r2SCAN meta-GGA run on amorphous oxide of In and Ga in the atomic ratio 2:1, O atom (bonded to 2 In and 1 Ga; 3.35 Å from the defect) at an O vacancy holding one H (charge -1; as H on metal; the missing O was bonded to 3 In and 1 Ga; nearest metals In at 1.7 Å, Ga at 2.2 Å, In at 2.2 Å, Ga at 2.5 Å and Ga at 3.5 Å) (remark: such values missed their lab check; a learned potential made the glass; metals trap two of the electrons, and in HSE06 such forms are almost never as stable as charge +1) finished: nuclear quadrupole coupling constant C_Q of ¹⁷O = 4.61 MHz, electric-field-gradient (EFG) asymmetry η = 0.29